DFT results

- WMo2VSe8 (space group P-6m2): PBE+D3(BJ) formation energy -0.7 eV per atom
- MgSnO2 (space group P42mc): DFT-PBE formation energy -1.8 eV per atom
- Li7NbAs4 (space group C2/c): PET-OMat-S+D3(BJ) (machine-learned potential) formation energy -0.7 eV per atom
- K2AuF4 (space group C2/m): SevenNet-l3i5 (machine-learned potential) formation energy -2.0 eV per atom
- ScAlO3 (space group Cm): DFT-PBEsol formation energy -3.2 eV per atom
- Mo9PtTiCu (space group P4mm): MACE-MPA-0 (machine-learned potential) formation energy 0.1 eV per atom
- SnPb2Se2Te (space group P3m1): rev-vdW-DF2 formation energy -0.5 eV per atom
- CsNSe (space group Amm2): DFT (LDA) formation energy 0.1 eV per atom
- LuAgV4O12 (space group P-1): r²SCAN+D3(BJ) (remark: doubtful: it includes the strain energy of another functional's geometry) formation energy -2.5 eV per atom
- GaAlAsSb (space group P3m1): DFT-PBE formation energy -0.3 eV per atom
- SnGe3SSe3 (space group Pm): revTPSS (remark: doubtful: it includes the strain energy of another functional's geometry) formation energy -0.3 eV per atom
- RhPtCu3Al10 (space group Pm): DFT-PBE (remark: doubtful: it includes the strain energy of another functional's geometry) formation energy -0.3 eV per atom